Computed values

Crystal; Case; Method; Remark; Result
O interstitial near the interface of SiO2 and Si0.75Ge0.25(001) strained to Si; in a-SiO2, 1.9 Å from interface 1, nearest neighbours 1 Ge + 2 Si (q = +1) and 2 Si (q = -2); HSE; "one site in one model; one charge is only metastable; not converged with the cell's size; this method missed its lab check"; "ε_vert(-2→-1) − E_VBM(Si0.75Ge0.25) 0.96 eV; Franck-Condon relaxation energy in charge state -1 after the vertical transition from -2 0.30 eV; mass-weighted displacement ΔQ between charge states -1 and -2 3.8 amu^½ Å"
S on Si's site near the interface of pseudomorphic Si0.75Ge0.25 on Si(001); 2.1 Å into the Si from interface 1, at a site bonded to 4 Si; HSE; "one site in one model; this method missed its lab check"; "ε_vert(0→+1) − E_VBM(Si0.75Ge0.25) 0.66 eV; Franck-Condon relaxation energy in charge state +1 after the vertical transition from 0 0.03 eV; mass-weighted displacement ΔQ between charge states +1 and 0 0.8 amu^½ Å"